Fe2CoCu (P4/mmm) | EAM (force field) | ΔE vs. Pmmm order: 6.995 meV/atom
ordered Sc0.25In0.5Al0.25N (Fmmm) | PBEsol (remark: doubtful: it includes the strain energy of another functional's geometry) | ΔE vs. Pmmm order: -32.27 meV/atom
GeHf3O8 (Amm2) | revPBE (remark: doubtful: it includes the strain energy of another functional's geometry) | ΔE vs. Pmmm order: -5.883 meV/atom
Hf3Ti5N8 (P4mm) | LDA (remark: doubtful: it includes the strain energy of another functional's geometry) | ΔE vs. Pmmm order: -3.322 meV/atom